First-principles data

InScN<sub>2</sub> in P-6m2; DFT (r2SCAN); relative energy taking the P-3m1 atomic ordering with 50% unlike-species pairs as zero: 27.69 meV/atom